Simulation summary

Formula	Space group	Case	Method	Remark	Result
C	Fd-3m	O on C's site next to O on C's site, charge -1, spin 1/2, about Cs symmetry, nucleus: O with 2 C at 1.38 Å, part of the defect, 2.04 Å from the atom with the most spin	HSE06	-	principal ¹⁷O hyperfine value (smallest in size) -146 MHz; principal ¹⁷O hyperfine value (middle in size) -147 MHz; principal ¹⁷O hyperfine value (largest in size) -195 MHz; core-polarization part of the isotropic ¹⁷O hyperfine coupling 10.7 MHz
Hf diffusion along the (10-12)[1-210] symmetric tilt grain boundary in hcp Ru	-	-	RPBE	the same calculation in r2SCAN missed its lab check	segregation energy from its most stable site in bulk Ru (negative if bound) -0.84 eV
amorphous SiO₂ with a surface OH density of 4.1 nm⁻²	-	etch step (*O)SiF3 + CHF3(g) → *OCHF2 + SiF4(g) (CHF3 breaking the last Si-O back bond; once the site has reacted with 2 HF), at the Si that starts bonded to F at 1.56, F at 1.57, F at 1.57 and O at 1.60 Å, whose 1.60 Å bond breaks, 1.45 nm² cell	rev-vdW-DF2//r²SCAN+rVV10	r2SCAN+rVV10 missed its lab check on barriers; one patch of a glass that a learned potential made; one site of one small amorphous model; the saddle may be that of another motion; the surface is metastable, as it has a lower form	activation barrier (from the adsorbed state) 1.99 eV; transition-state energy (relative to the separated reactants) 1.73 eV; reverse barrier (from the adsorbed products) 1.80 eV; overall barrier (largest rise from any state to a later one, desorption included) 1.99 eV
Ni3Si	Pm-3m	Li migration by the vacancy mechanism, on Ni's site, paired with a vacancy of Ni	r2SCAN	-	Bader charge of Li (at the transition state) 0.82 e; magnetic moment of Li (at the transition state) 0 μB; relaxation volume (at the transition state) -0.8 Å³; shortest Li-Ni distance (at the transition state) 2.37 Å; shortest Li-Si distance (at the transition state) 2.54 Å
NH₃(ads) on Cl-precovered Rh(211) with an Cl areal density of 5.6 × 10^14 cm⁻²	-	1.07 nm² cell	rev-vdW-DF2	this method missed its lab check on clean surfaces	adsorption energy (negative if bound) -1.42 eV; change in adsorption energy from the clean surface (positive if weaker) -0.22 eV
tantalum disilicide	P6₂22	Nb diffusing by the vacancy mechanism, on Ta's site, paired with a vacancy of Ta, rich limits set by the pure elements or spontaneous vacancies, ignoring other compounds	r2SCAN	this method missed its lab check; an upper bound; diffusion in real samples may be far faster	activation energy of diffusion with equilibrium vacancies (Ta-rich) 9.08 eV; activation energy of diffusion with equilibrium vacancies (Si-rich) 7.70 eV
the aqueous cleavage of the Si-N bond of SiF3-N(SiH3)2 (a cluster model of silicon nitride) by acid hydrolysis with H3O⁺	-	4 further explicit waters, etchant at 1 mol/L, associative path	PBE0-D3(BJ)/SMD//B3LYP-D4	this method missed its lab check; probably too high, as the hydronium must stay beside the bond; ωB97M-V's Si-N barriers are far below those from measured etch rates	Gibbs energy barrier at 25 °C (largest rise from the reactants or any minimum reached first) 49.3 kJ/mol; log10 of the Eyring rate per bond in s⁻¹ (25 °C, 1 mol/L of etchant) 4.2
gaseous GeCl3(OtBu)	-	name: (tert-butoxy)trichlorogermane	G0W0@ωB97X-D3(BJ)//ωB97X-D3(BJ)	-	binding energy of occupied level 7 (counted from the highest, with levels of like energy grouped) 12.7 eV; binding energy of occupied level 8 (counted from the highest, with levels of like energy grouped) 13.1 eV; binding energy of occupied level 9 (counted from the highest, with levels of like energy grouped) 13.6 eV; binding energy of occupied level 10 (counted from the highest, with levels of like energy grouped) 13.9 eV; binding energy of occupied level 11 (counted from the highest, with levels of like energy grouped) 14.2 eV; binding energy of occupied level 12 (counted from the highest, with levels of like energy grouped) 14.4 eV